DFT results

- WS2 (tungsten(IV) sulfide), nanosheet: PBEsol ionization energy 5.7 eV